Computed values

- NaF(100) deposited on Ca2SnO4(010), fit 2: r2SCAN+rVV10 with HSE06 band edges valence band discontinuity ΔE_v (positive if higher in NaF) -2.36 eV, conduction band discontinuity ΔE_c (positive if higher in NaF) 2.00 eV
- LiI(100) deposited on AlAs(100): r2SCAN+rVV10 with HSE06 band edges valence band discontinuity ΔE_v (positive if higher in LiI) -0.962 eV, conduction band discontinuity ΔE_c (positive if higher in LiI) 2.02 eV
- BeSe(110) deposited on HfO2(010) (Pbca), fit 3: r2SCAN+rVV10 with HSE06 band edges valence band discontinuity ΔE_v (positive if higher in BeSe) 3.13 eV, conduction band discontinuity ΔE_c (positive if higher in BeSe) 0.461 eV
- CaCN2(01-12) deposited on LiF(100): r2SCAN+rVV10 with HSE06 band edges valence band discontinuity ΔE_v (positive if higher in CaCN2) 4.17 eV, conduction band discontinuity ΔE_c (positive if higher in CaCN2) -2.83 eV
- BaF2(110) deposited on Ba2ZrO4(001), fit 2: r2SCAN+rVV10 with HSE06 band edges valence band discontinuity ΔE_v (positive if higher in BaF2) -3.35 eV, conduction band discontinuity ΔE_c (positive if higher in BaF2) 0.877 eV
- SrO(100) deposited on orthorhombic BiVO4(010): r2SCAN+rVV10 with HSE06 band edges valence band discontinuity ΔE_v (positive if higher in SrO) 2.43 eV, conduction band discontinuity ΔE_c (positive if higher in SrO) 3.65 eV
- ZnSe(110) deposited on InGaP2(100) [zincblende (110)]: r2SCAN+rVV10 with HSE06 band edges valence band discontinuity ΔE_v (positive if higher in ZnSe) -0.564 eV, conduction band discontinuity ΔE_c (positive if higher in ZnSe) -0.00331 eV
- trigonal La2O3(0001) deposited on GaGeTe(0001): r2SCAN+rVV10 with HSE06 band edges valence band discontinuity ΔE_v (positive if higher in La2O3) -1.22 eV, conduction band discontinuity ΔE_c (positive if higher in La2O3) 3.25 eV
- P-3m1 HfS2(0001) on P63/mmc MoTe2(0001): r2SCAN+rVV10 with HSE06 band edges valence band discontinuity ΔE_v (positive if higher in HfS2) -1.05 eV, conduction band discontinuity ΔE_c (positive if higher in HfS2) -0.410 eV
- Fm-3m K2S(110) on R-3m KPrS2(0001), fit 2: r2SCAN+rVV10 with HSE06 band edges (remark: 4f levels left out) valence band discontinuity ΔE_v (positive if higher in K2S) 0.0698 eV, conduction band discontinuity ΔE_c (positive if higher in K2S) 0.349 eV
- LiI(100) deposited on AlSb(100), fit 2: r2SCAN+rVV10 with HSE06 band edges valence band discontinuity ΔE_v (positive if higher in LiI) -2.54 eV, conduction band discontinuity ΔE_c (positive if higher in LiI) 0.865 eV
- ScF3(110) deposited on IrF3(10-14): r2SCAN+rVV10 with HSE06 band edges valence band discontinuity ΔE_v (positive if higher in ScF3) -4.15 eV, conduction band discontinuity ΔE_c (positive if higher in ScF3) 1.41 eV
- NaCl(110) deposited on CaTiO3(001), fit 2: r2SCAN+rVV10 with HSE06 band edges valence band discontinuity ΔE_v (positive if higher in NaCl) -1.53 eV, conduction band discontinuity ΔE_c (positive if higher in NaCl) 1.23 eV
- BeF2(10-10) deposited on MgTe(10-10): r2SCAN+rVV10 with HSE06 band edges valence band discontinuity ΔE_v (positive if higher in BeF2) -6.69 eV, conduction band discontinuity ΔE_c (positive if higher in BeF2) 1.26 eV
- I41/a SrMoO4(001) on F-43m BeSe(110): r2SCAN+rVV10 with HSE06 band edges valence band discontinuity ΔE_v (positive if higher in SrMoO4) -3.56 eV, conduction band discontinuity ΔE_c (positive if higher in SrMoO4) -1.72 eV
- R-3m Ba3V2O8(0001) on P-3m1 Ba5Nb4O15(0001): r2SCAN+rVV10 with HSE06 band edges valence band discontinuity ΔE_v (positive if higher in Ba3V2O8) -0.0993 eV, conduction band discontinuity ΔE_c (positive if higher in Ba3V2O8) 1.14 eV
- La2Zr2O7(110) deposited on YAlO3(100), fit 2: r2SCAN+rVV10 with HSE06 band edges valence band discontinuity ΔE_v (positive if higher in La2Zr2O7) 0.958 eV, conduction band discontinuity ΔE_c (positive if higher in La2Zr2O7) -0.851 eV
- Li2S(111) deposited on cubic CdS(111)B, fit 3: r2SCAN+rVV10 with HSE06 band edges valence band discontinuity ΔE_v (positive if higher in Li2S) -0.644 eV, conduction band discontinuity ΔE_c (positive if higher in Li2S) 1.57 eV
- K2SnCl6(100) deposited on AlGaN2(010) [wurtzite (10-10)]: r2SCAN+rVV10 with HSE06 band edges valence band discontinuity ΔE_v (positive if higher in K2SnCl6) -2.43 eV, conduction band discontinuity ΔE_c (positive if higher in K2SnCl6) -3.12 eV
- P63mc BeO(10-10) on R-3m LaCuO2(01-12): r2SCAN+rVV10 with HSE06 band edges valence band discontinuity ΔE_v (positive if higher in BeO) -2.52 eV, conduction band discontinuity ΔE_c (positive if higher in BeO) 3.26 eV
- KCl(100) deposited on rhombohedral GeTe(11-20): r2SCAN+rVV10 with HSE06 band edges valence band discontinuity ΔE_v (positive if higher in KCl) -2.79 eV, conduction band discontinuity ΔE_c (positive if higher in KCl) 3.10 eV
- PbSe(110) deposited on GaSb(110): r2SCAN+rVV10 with HSE06 band edges valence band discontinuity ΔE_v (positive if higher in PbSe) -0.621 eV, conduction band discontinuity ΔE_c (positive if higher in PbSe) -0.925 eV
- Li3Sb(111) deposited on Mg2Ge(111): r2SCAN+rVV10 with HSE06 band edges valence band discontinuity ΔE_v (positive if higher in Li3Sb) -0.0463 eV, conduction band discontinuity ΔE_c (positive if higher in Li3Sb) 0.561 eV
- Fm-3m NaBr(110) on P63/mmc GaSe(0001): r2SCAN+rVV10 with HSE06 band edges valence band discontinuity ΔE_v (positive if higher in NaBr) -1.33 eV, conduction band discontinuity ΔE_c (positive if higher in NaBr) 2.22 eV